DFT (LDA) run on monoclinic WHf2SSe5 (Cm) (remark: doubtful: it includes the strain energy of another functional's geometry) finished: E_f = -1.00 eV atom⁻¹
DFT-PBEsol run on CaCrH6 (R-3) finished: calculated bandgap = 0.00 eV